| compound | symmetry | system | method | remark | result |
|---|---|---|---|---|---|
| H3O⁺-assisted cleavage of the Ge–N bond in GeF3-NH2 (a model cluster for the oxidized germanium nitride surface) by HF in water | - | with 3 extra water molecules treated explicitly, 1 mol L⁻¹ preassembled etchant, via an associative pathway | LC-ωPBE-D3(BJ)/SMD//B3LYP-D4 | this method missed its lab check | G(reactant complex) − G(separated reactants) at 25 °C 29.3 kJ mol⁻¹; ΔG_TS1 referenced to the separate reactants (Ge–F bond making and H transfer, T = 25 °C) 31.8 kJ mol⁻¹; Gibbs energy change from the separated reactants to the first intermediate (adduct) at 25 °C -3.5 kJ mol⁻¹; ΔG of the second intermediate vs. separated reactants (adduct, 25 °C) -49.0 kJ mol⁻¹; ΔG‡ of TS3 for Ge–O formation with H transfer at 25 °C, measured from the separated reactants -42.6 kJ mol⁻¹; G_rel of the 3rd intermediate (adduct, T = 25 °C, zero at isolated reactants) -84.4 kJ mol⁻¹ |
| amorphous oxide with a metal composition of In:Ga:Zn = 2:1:3 | - | O atom (bonded to 2 In and 2 Zn; 2.18 Å from the defect) at interstitial H (charge -1; as a hydroxyl; nearest metals Zn at 2.5 Å, In at 2.5 Å, Zn at 2.5 Å, Zn at 2.6 Å and In at 2.7 Å) | HSE06 on r²SCAN geometries | such values missed their lab check; a learned potential made the glass; it may ionize in a larger cell; metals trap two of the electrons, and in HSE06 such forms are almost never as stable as charge +1 | C_Q (e²qQ/h) of ¹⁷O 1.77 MHz |
| adsorbed SiH4 on Si-terminated CoSi2(111) carrying 9.9 pre-adsorbed Cl per nm² | - | simulation cell of 1.12 nm² in the surface plane | rev-vdW-DF2 | the surface itself rearranges; the layer has a lower arrangement that the search missed; may include a further rebuilding of the surface | intra-adsorbate Si–H bond length 1.49 angstrom |
| K adsorbed on free-standing monolayer 1T-HfSe2 | - | - | rev-vdW-DF2 | depends on the cell's size; not checked against measurements | formation enthalpy of the neutral defect with respect to bcc K -1.75 eV |
| reaction Rh(EtCp)* + O* → Rh* + cyclo[C(CH2CH3)CH(O)CHCHCH]* on Rh(100) | - | - | harmonic transition-state theory on rev-vdW-DF2 | this method missed its lab check on barriers; the saddle is only one stage's, and another may be higher; DFT didn't follow the whole path | log10 of the forward rate constant in site⁻¹ s⁻¹ at 200 °C and unit coverages -6.7; log10 of the forward rate constant in site⁻¹ s⁻¹ at 300 °C and unit coverages -3.4; log10 of the forward rate constant in site⁻¹ s⁻¹ at 400 °C and unit coverages -1.1; log10 of the reverse rate constant in s⁻¹ at 300 °C, per site at unit coverages 2.3 |
| α-cristobalite SiO2(101) surface with 4.9 single silanol groups per nm² | - | band of the twist of CH2 bonded to two C (mixed with the wag of CH2 bonded to two C; the higher in wavenumber of 2 such; one mode per cell) at the reacting site after the step Ru(chd)(CO)3 → Ru(chd)(CO)2* + CO (chd = 1,3-cyclohexadiene), lateral cell size 1.6 nm² | rev-vdW-DF2 | not checked against measurements; the product may have lower forms | IR intensity per cell with the field normal to the surface 0.4 km/mol |
| 4H-SiC | - | complex formed by a vacancy on the silicon sublattice and phosphorus substituting for silicon, h and k Si sites, moment 3 μB for q = 0 and 2 μB for q = -1, metastable structure for q = 0 | DD-r²SCAN | such values missed their lab check | photoluminescence linewidth at 0 K for recombination of a conduction-band electron with the defect in charge state 0 0.32 eV; free-to-bound emission linewidth at 0 K (hole capture in charge state -1) 0.38 eV |
| rhombohedral LaAlO3 | R-3c | ruthenium hopping between interstitial positions, path: the lowest for long-range travel, charge +1 | r²SCAN | an unconfirmed saddle; not checked against measurements | migration barrier 2.43 eV |
| displacement of 2 H2O from [Zr(OH)2(H2O)6]²⁺(aq) by C2H6O2(aq) to form [Zr(C2H5O2)(OH)(H2O)5]²⁺(aq) | - | ligand, in any protonation state: ethylene glycol | LC-ωPBE-D3(BJ)/SMD//B3LYP-D4 with no outer waters | not checked against measurements, and ωB97M-V/SMD's mean absolute error on binding constants is 9.3 log units | log K at 25 °C 2.3 |
| HfCp(NMe2)3 adsorbed on hydroxylated monoclinic HfO2(001), with 7.6 bridging OH per nm² | - | coverage 0.95 per nm², reacted: HfC11H24N3 (with H from the surface, on Hf and O) | HSE06-D3//r²SCAN+rVV10 | not checked against measurements; other products may be lower | reactive chemisorption energy, gas-phase reference (negative = exothermic) -1.92 eV |
| Al-terminated γ-TiAl(110) slab with H in a subsurface interstitial position | - | indices of the four-atom cell, the most weakly bound atom of an adsorbed layer of 10.2 H atoms/nm² (7 per cell), with the others left on the surface, most stable site up to 2.15 Å deep | rev-vdW-DF2 | - | frequency ν of the softest of the three localized H modes with the host held fixed 294 cm-1; middle of the three vibrational frequencies of H (host atoms fixed) 1015 cm-1; highest of three vibrational eigenfrequencies with only the H atom free to move 1112 cm-1 |
| Ge/Sn co-doped tetragonal ZrO2 (P42/nmc) with 6.25% Ge and 6.25% Sn on the cation sites | - | fully relaxed, single Zr28Ge2Sn2O64 SQS | r²SCAN+rVV10 | not checked against measurements; the cell is held, and may deform if free | mean optical dielectric constant 4.98 |